[G0W0@r2SCAN (with r2SCAN's spin-orbit coupling added)] LaBiOS₂ (space group #129): theoretical lowest direct G₀W₀ quasiparticle gap including SOC = 0.84 eV, theoretical minimum direct gap minus fundamental gap from G0W0 with spin-orbit coupling = 0.00 eV
[r2SCANh] Be₁₆SnGe₁₅As₃₂ (space group #81): net spin moment = 0.00 μB per atom
[r²SCAN] Eu₃H (space group #193), (101̄0) surface: WF = 2.71 eV
[r²SCAN] Sc₆GeS₃ (space group #11), (001) surface: surface formation energy = 1.13 J m⁻²
[r²SCAN] Gd3Al5O12 (space group Ia-3d), interstitial Cu: relaxation volume Ω_rel of an interstitial copper atom = 17.3 Å3, change in total magnetic moment of the cell on adding one Cu atom = 1 μB
[r²SCAN] ordered Hf₀.₅Ti₀.₅N (space group #123), (110) surface: r2SCAN-calculated energy of nondissociative adsorption of H₂O = -0.75 eV
[r²SCAN] L10 FePd (space group P4/mmm): mean atomic volume = 13.7 A^3/atom
[r2SCAN+rVV10] ZnGeBiAs (space group #160): bulk elastic modulus = 51 GPa
[HSE06] Ga₂Sn₂O₇ (space group #15): net spin moment = 0.00 μB per atom
[r²SCAN] Y₂Cu₃Si (space group #11): mass per unit volume = 6.14 g cm⁻³, formation energy with respect to competing phases = 28 meV per atom, cohesive energy per atom = 4.56 eV per atom, D(EF) = 0.40 per eV per atom
[r²SCAN] ThRh₂In (space group #194): net spin moment = 0.00 μB per atom
[r2SCAN+U] Zn₈Fe₄SbO₄(PO₄)₇ (space group #1) (remark: the magnetic order is undecided): net spin moment = 0.31 μB per atom
[r²SCAN] BaMg₂Bi₂ (space group #164), (101̄1) surface: surface formation energy = 0.36 J m⁻²
[optB86b-vdW] InS (space group #194): net spin moment = 0.00 μB per atom
[r²SCAN] AlGeTe (space group #166): electronic contribution to the dielectric constant from r2SCAN = 8.96
[r²SCAN] orthorhombic NaTaO3 (space group Pnma), (101) surface: surface formation energy = 1.10 J m⁻²